compound; symmetry; method; result
intermetallic WAl3; I4/mmm; DFT-r2SCAN; net spin moment 0.00 μ_B/atom
InTeBr; P21/c; DFT-HSE06; theoretical band gap 2.42 eV
GeNbS4; Pm; DFT-r2SCAN; theoretical band gap 0.00 eV
calcium rhodium antimonide (Ca5Rh6Sb6); Im-3m; a learned potential, Reuss's bound at 300 K, on a structure that the potential relaxed and DFT didn't; KR (300 K, MLIP) 86.2 GPa